{"compound": "orthorhombic MoPt", "space_group": "Pmma", "method": "r²SCAN", "elastic shear modulus [GPa]": 150, "Young's modulus E [GPa]": 385}
{"compound": "rhombohedral Nb5Al4C5N4", "space_group": "R3m", "method": "r²SCAN", "elastic shear modulus [GPa]": 160, "Young's modulus E [GPa]": 398}
{"compound": "rhombohedral NaCo(CO3)2", "space_group": "R-3", "system": "spin-unpolarized", "method": "r²SCAN", "elastic shear modulus [GPa]": 53, "Young's modulus E [GPa]": 130}
{"compound": "orthorhombic GdIr2B2", "space_group": "Fddd", "method": "r²SCAN", "elastic shear modulus [GPa]": 54, "Young's modulus E [GPa]": 148}
{"compound": "NiAs-type PtSb", "space_group": "P63/mmc", "method": "r²SCAN", "elastic shear modulus [GPa]": 33, "Young's modulus E [GPa]": 92}
{"compound": "hexagonal Li2Gd2GaGe", "space_group": "P-6m2", "method": "r²SCAN", "elastic shear modulus [GPa]": 34.4, "Young's modulus E [GPa]": 86}
{"compound": "orthorhombic GdPt", "space_group": "Pnma", "method": "r²SCAN", "elastic shear modulus [GPa]": 33, "Young's modulus E [GPa]": 89}
{"compound": "cubic CeCu3Os4O12", "space_group": "Im-3", "method": "r²SCAN+U", "elastic shear modulus [GPa]": 77, "Young's modulus E [GPa]": 208}
{"compound": "orthorhombic NbNiB", "space_group": "Cmcm", "method": "GGA-PBE", "elastic shear modulus [GPa]": 141.2, "Young's modulus E [GPa]": 354}
{"compound": "tetragonal Zr5Os4Cu", "space_group": "P4/nmm", "method": "r²SCAN", "elastic shear modulus [GPa]": 86, "Young's modulus E [GPa]": 224}
{"compound": "tetragonal VSi2 (vanadium disilicide)", "space_group": "I4/mmm", "method": "r²SCAN", "elastic shear modulus [GPa]": 137.1, "Young's modulus E [GPa]": 330, "measured": "VSi2 (P6222): shear modulus 142 GPa, Young's modulus 331 GPa"}
{"compound": "B2 PdCu", "space_group": "Pm-3m", "method": "r²SCAN", "elastic shear modulus [GPa]": 50, "Young's modulus E [GPa]": 137}